First-principles data

formula  space group  functional  remark  energy of mixing ΔE_mix (reference states: Ti3Co3GeSi2 and Ti3Ni3GeSi2, both in space group P-6) [meV per atom]
NiCo2Ti3GeSi2  #6  DFT-r2SCAN  doubtful: it includes the strain energy of another functional's geometry  4.226